Simulation summary

r²SCAN+rVV10 gives a rutile cell of 16 TiO2 formula units with 2 Ti replaced with Al and 1 O atom removed (lowest-energy configuration found, (101) film coherently strained to MoO2, space group P1, ideal rutile axes) (remark: not checked against measurements; the rutile cell can't hold a distortion that may lower it; for one orientation of the dopants; the cell is polar, so this may be a frozen ferroelectric's response; undoped rutile TiO2 comes out much too soft; includes local shifts around the defects) an ionic polarization from formal charges of 8.3 μC/cm².
DFT-r2SCAN gives C on Si's site next to interstitial Na in α-quartz SiO2 (space group P3221) (charge +1) a Bader charge of O (one atom 1.2 Å from the defect's centre) of -1.41 e, a Bader charge of O (one atom 1.3 Å from the defect's centre) of -1.40 e, a Bader charge of O (one atom 2.2 Å from the defect's centre) of -1.40 e, a Bader charge of O (one atom 2.6 Å from the defect's centre) of -1.40 e, a Bader charge of Si (one atom 2.6 Å from the defect's centre) of 3.25 e and a Bader charge of Si (one atom 2.9 Å from the defect's centre) of 3.26 e.
PBEsol on r²SCAN geometries gives vacancy-mediated migration of tungsten in tetragonal Mo2N (space group I41/amd) (Mo sublattice, paired with V_Mo, rich limits at the elemental references or the onset of spontaneous vacancy formation, other compounds not considered) (remark: the same calculation in r2SCAN missed its lab check; the host's order may not be its lowest; the perfect host can distort, which makes this less sure; may not be converged with the cell's size; a lower path may be missing; diffusion in real samples may be far faster) an activation energy of diffusion with equilibrium vacancies (Mo-rich) of 3.30 eV and an activation energy of diffusion with equilibrium vacancies (N-rich) of 3.00 eV.
DFT-r2SCAN gives an O atom (bonded to 3 Ga; to 4 Ga without the defect; 2.88 Å from the defect) at an O vacancy holding one H (charge -1; as H on metal; the missing O was bonded to 2 Ga and 2 Zn; nearest metals Ga at 1.4 Å, Ga at 1.7 Å, Ga at 2.1 Å, Ga at 3.0 Å and Ga at 3.6 Å) in amorphous Ga-Zn oxide (Ga:Zn = 5:1) (remark: not checked against measurements; a learned potential made the glass; metals trap two of the electrons, and in HSE06 such forms are almost never as stable as charge +1; without the cell's charged background, about 0.2 eV higher per unit of positive charge; with the core hole its sign may differ) an initial-state O 1s binding-energy shift (relative to its element's mean in the defect-free film) of -0.29 eV and an initial-state O 1s binding-energy shift (relative to the same atom without the defect) of -0.11 eV.
ωB97M-V//ωB97X-D3(BJ) gives gaseous Zn(dmae) (name: (2-dimethylaminoethoxo)zinc) a Zn 4s share of the orbital emptied by vertical ionization of 62 %, a O 2p share of the orbital emptied by vertical ionization of 10 %, a N 2p share of the orbital emptied by vertical ionization of 6 %, a share of the orbital emptied by vertical ionization that lies outside the free atoms' occupied shells of 14 % and a root-mean-square radius of the orbital emptied by vertical ionization of 1.9 Å.
r²SCAN+rVV10 predicts that the 180° domain wall on the (31-40) plane in wurtzite ZnO (kinked IDB*, kink spacing 3½ cells, migrating by kink motion, -2% biaxial strain perpendicular to the polar axis) (remark: not checked against measurements) has a wall energy of 234.3 mJ/m², a barrier for the whole wall to move one step of 86.2 mJ/m², a field that removes the barrier for the whole wall to move at 0 K of 21 MV/cm and a change in polarization across the wall of 188.6 μC/cm².
rev-vdW-DF2 with HSE06 band edges gives Nb_Ga in cubic GaAs (Δμi = 0 for all elements, relative to the elemental phases) (remark: not checked against measurements) a formation energy with Fermi level in mid gap of 2.13 eV and a most stable charge with Fermi level in mid gap of 0.00 e.
DFT-r2SCAN predicts that vacant O site near the boundary between non-crystalline HfO2 and non-crystalline In2O3 (d = 2.4 Å into a-In2O3 from interface 1, 4 In nearest neighbors, EF − EV(a-In2O3) = 0, O2-molecule chemical potential) (remark: one site in one model; not converged with the cell's size; a lower structure may be missing; not checked against measurements) has a formation energy (charge +2) of -0.39 eV.
HSE06 on r²SCAN geometries predicts that 3C-SiC (F-43m) with Te on 3.12% of the Si sites (1.5×10²¹ cm⁻³) (periodic array of neutral dopants, at the undoped r2SCAN lattice, site symmetry -43m, no spin-orbit coupling) (remark: this method missed its lab check; another form is close in energy, and other methods may prefer it) has a computed change in the band gap (undoped host with as many electrons in jellium) of -0.103 eV, an optical effective mass (undoped host with as many electrons in jellium) of 0.393 m_e and a unscreened plasma energy (undoped host with as many electrons in jellium) of 3.25 eV.
optB88-vdW//rev-vdW-DF2 predicts that *CH3CHCH2 → *CH2CHCH2 + *H on the Al/Ni-terminated NiAl(110) facet (remark: the same calculation in rev-vdW-DF2 missed its lab check) has an activation barrier from the adsorbed reactant of 1.06 eV and an energy of the transition state relative to the gas-phase reactant of 0.68 eV.
PBEsol ΔSCF on r²SCAN+rVV10 geometries gives a Cl atom (in Cl2H2NZr; bonded to Zr; accepting an H bond from N; Cl-Zr 2.52 Å) of the adsorbed product of the step N-ZrCl3* + NH3 → N-ZrCl2(NH2)* + HCl (earlier: ZrCl4 binds at N-H and loses Cl as HCl) on (0001)-oriented β-Si3N4 with surface concentrations of 6.0 × 10¹⁴ NH2/cm² and 6.0 × 10¹⁴ NH/cm² (θ = 0.67 nm⁻²) (remark: not checked against measurements; the product may have lower forms) a core-level Cl 2p3/2 binding-energy shift (relative to Cl bonded to Zr in gaseous ZrCl4) of -4.05 eV.
harmonic transition-state theory on rev-vdW-DF2 predicts that SiHCl3* → SiHCl2* + Cl* on the Si-terminated C54-TiSi2(111) surface (remark: this method missed its lab check on barriers; a lower path, on which other bonds change too, may exist) has a log10 of the backward rate constant in s⁻¹ (300 °C, per site at unit coverages) of 2.3 and a log10 of the reaction probability per collision from the gas (300 °C) of -6.1.
DFT-r2SCAN predicts that an O atom (bonded to 1 In and 2 Ga; to 2 In and 1 Ga without the defect; 3.05 Å from the defect) at interstitial H (charge -1; as a hydroxyl; nearest metals In at 2.5 Å, Ga at 2.5 Å, Ga at 2.6 Å, Zn at 2.6 Å and In at 3.1 Å) in amorphous InGaZnO4 of low density (5.53 g/cm³) (remark: not checked against measurements; a learned potential made the glass; metals trap two of the electrons, and in HSE06 such forms are almost never as stable as charge +1; includes a lasting rearrangement of the glass; without the cell's charged background, about 0.2 eV higher per unit of positive charge; with the core hole its sign may differ) has an initial-state O 1s binding-energy shift (relative to its element's mean in the defect-free film) of 0.62 eV and an initial-state O 1s binding-energy shift (relative to the same atom without the defect) of 1.05 eV.
PBEsol + Kubo-Greenwood gives randomly placed Al atoms on Cu sites in CuAl2 (space group I4/mcm) (2.9 per 100 lattice sites, or 9% of the Cu sites, atoms at rest, averaged over directions) (remark: not checked against measurements; the extrapolation to zero broadening is over 20% unsure; may be somewhat high, as the method gives the perfect crystal a resistivity too) a residual resistivity of 3.0 μΩ cm and a residual resistivity per defect concentration of 1.1 μΩ cm per % of sites.
r²SCAN+rVV10//rev-vdW-DF2 predicts that the Langmuir–Hinshelwood step cyclo[C(CHCH2)CCHCHCH](a) + O(a) → cyclo[C(CHCH2)CCCHCH](a) + OH(a) over Ru(10-15) (remark: the same calculation in rev-vdW-DF2 missed its lab check; the barrier may be too low, as DFT didn't follow the whole path) has an activation barrier from the separately adsorbed reactants of 1.77 eV.
DD-PBE0 on r²SCAN+rVV10 geometries predicts that the 4-formula-unit SrTiO3 perovskite supercell with 1 Ba substituted for Sr (Pm phase under (111) epitaxial strain of +2%) (remark: not checked against measurements; for one orientation of the dopants) has a computed band gap of 3.71 eV.